Simulation summary

polar orthorhombic (Pca21) ZrO2 with Te on 6.25% of the cation sites, stress-free, one quasi-random Zr30Te2O64 cell, single domain, axis 1 the long one and 3 along the polarization as counted from fluorite by r2SCAN+rVV10 => clamped-ion piezoelectric stress constant e33 0.66 C/m², ionic contribution to the piezoelectric coefficient e33 -1.83 C/m², clamped-ion elastic stiffness constant c33 412 GPa
gaseous Rh(CH2CHCH2)(CO)2 by PBE0-D3(BJ) => molecular dipole 2.31 D, HOMO energy -6.64 eV, calculated HOMO/LUMO gap, ΔE(H-L) 4.95 eV, zero-point energy 229.6 kJ mol⁻¹, entropy S°(T) at T = 298 K 391 J/(mol K)
aqueous conversion of [Ce(OH)3(H2O)4]⁺ (pentagonal bipyramidal, singlet) to [Ce(OH)3(H2O)3]⁺ (octahedral, singlet), balanced by liquid water by r2SCAN-D4/SMD//B3LYP-D4 with no outer waters (remark: not checked against measurements) => ΔG° at 25 °C 2.1 kJ mol⁻¹
gallium zinc oxide (amorphous, 1 Ga per 5 Zn), O atom (bonded to 1 Ga and 2 Zn; 1.76 Å from the defect) at interstitial H (charge +1; as a hydroxyl; nearest metals Zn at 2.3 Å, Zn at 2.4 Å, Zn at 2.5 Å, Zn at 2.7 Å and Zn at 3.0 Å) by r²SCAN (remark: such values missed their lab check; a learned potential made the glass) => oxygen-17 quadrupolar coupling C_Q -3.94 MHz, quadrupolar asymmetry parameter η_Q 0.54
substitutional copper on an tungsten site in a-W39Si23N38, mean over sites by r²SCAN (remark: not checked against measurements; a learned potential made the glass) => substitutional energy with respect to bulk copper and bulk tungsten 0.42 eV
a-Al2O3 (7.2 OH/nm²), reaction O-H* + Mo(PhEt)2 → O-Mo(PhEt)(PhEt·H)* (Mo(PhEt)2 = bis(ethylbenzene)molybdenum) at a full inhibitor layer of acetylacetone (enol) (bound by Hacac + OH* → C5H7O2* + H2O; 3.6 per nm²), less one molecule per cell,, 1.11 nm² cell by optB88-vdW//r2SCAN+rVV10 (remark: not checked against measurements; a lower path may exist; an unconfirmed saddle; crowded by its periodic images; one patch of a glass that a learned potential made; the slab has a lower form) => activation energy E_a referenced to the adsorbed state 3.04 eV
amorphous InGaZnO_x (In/Ga/Zn molar ratio 2/2/1), Ga atom (bonded to 4 O at 1.82 to 1.89 Å), defect-free, quenched sample 5 by HSE06 on r2SCAN geometries (remark: such values missed their lab check; a learned potential made the glass) => ⁷¹Ga quadrupole coupling constant (C_Q) 15.8 MHz
amorphous SiO2 with a methylated surface, used as a model of SiOCH, having 2.8 Si-CH3 and 1.4 OH per square nanometer, benzotriazole adsorbed, 1.45 nm² cell, gas at 10 Pa by transition-state theory on r2SCAN+rVV10 (remark: not checked against measurements; one patch of a glass that a learned potential made; the slab may have a lower form) => log10 of the fractional coverage of physisorbed or chemisorbed intact molecules in equilibrium with the gas at 250 °C, not counting reactions -5.2
gaseous InS⁺, triplet, cation of: indium monosulfide by ωB97X-D3(BJ) => zero-point energy 0.009 eV, vibrational wavenumber in the harmonic approximation 142 cm^-1
pentatitanium trisilicide in P63/mcm, chlorine-on-silicon substitution (Cl_Si) by PBEsol + defect scattering theory (remark: not checked against measurements; only the initial slope, as a whole at.% may add far less) => orientationally averaged specific residual resistivity (dilute limit) 22.0 μΩ cm per at.%
indium gallium oxide (amorphous, 2 In per 1 Ga), H atom (neighbours In at 1.79 Å (which has 4 O), In at 2.02 Å (5 O); nearest O at 2.83 and 2.90 Å) at an O vacancy holding one H (charge -1; as H on metal; the missing O was bonded to 2 In and 1 Ga; nearest metals In at 1.8 Å, In at 2.2 Å, Ga at 2.9 Å, Ga at 3.2 Å and Ga at 3.2 Å) by r²SCAN (remark: such values missed their lab check, which had only other elements; a learned potential made the glass; it may ionize in a larger cell; metals trap two of the electrons, and in HSE06 such forms are almost never as stable as charge +1) => C_Q(²H) 0.057 MHz, quadrupolar asymmetry parameter η_Q 0.32
aqueous cleavage of the Si-O bond of Si(OH)-O at a bridgehead of the cage Si(OSiH2O)3SiH (a cluster model of SiO2) by H3PO4, 3 further explicit waters, etchant at 1 mol/L, associative path by LC-ωPBE-D3(BJ)/SMD//B3LYP-D4 (remark: this method missed its lab check; the change with temperature is unreliable) => base-10 logarithm of the per-bond Eyring rate in s⁻¹ at 80 °C and an etchant concentration of 1 mol L⁻¹ 1.1, base-10 logarithm of the per-bond Eyring rate in s⁻¹ at 160 °C and an etchant concentration of 1 mol L⁻¹ 1.0
wurtzite-structure Al0.67Sc0.33N with 8.33% of its cation sites occupied by B, (0001) film at +3% biaxial strain, one quasi-random Al28Sc16B4N48 cell by LDA (remark: the same calculation in r2SCAN+rVV10 missed its lab check) => high-frequency dielectric constant perpendicular to the c axis 5.63, ε_zz^∞ (z ∥ c) 6.10
adatom of copper on the C2/m CuAl(11-1) surface with aluminum as the topmost layer, top atoms shifted to the lowest form found in the cut's own cell, cell with β = 125° by GGA-PBEsol (remark: not checked against measurements; another, rearranged cut of this plane is lower; this form of the face wouldn't be stable in equilibrium) => effective formation energy E_f,eff at T = 300 °C, referenced to the stoichiometric bulk 0.42 eV
clean AlN(10-10), band of the N-H stretch of NH bonded to three Al (one mode per cell) at the reacting site after the step N2H4(g) → N2H3* + H* (at two bonded surface atoms (bare Al and bare N)), 1.2 nm² cell by GGA-PBEsol (remark: the product may have lower forms) => bond length averaged over the stretching bonds 1.032 angstrom
dissociative electron ionisation of an isolated VO(NH2)3 molecule giving neutral V(NH2)3, O⁺ and 2 outgoing electrons by PBE0-D3(BJ)//ωB97X-D3(BJ) (remark: not checked against measurements) => thermodynamic threshold energy at 0 K 19.82 eV